DFT results

Task: estimate the RPA+rSE@PBEsol//r²SCAN+rVV10 result for HF on α-cristobalite SiO<sub>2</sub>(101) with 4.9 single silanols per nm² (molecularly adsorbed at 0.61 per nm²) (remark: not checked against measurements).
Answer: E<sub>ads</sub> (negative for stable adsorption) -0.65 eV